Formula  Symmetry  Functional  Density of states within about 0.4 eV of the Fermi energy [states/eV per atom]
IrCuAl2  Cmme  LDA  0.090